Computed values

- bilayer nickelate Ni2La3O6, +2.4% biaxial strain parallel to (001): GAM computed band gap 0.00 eV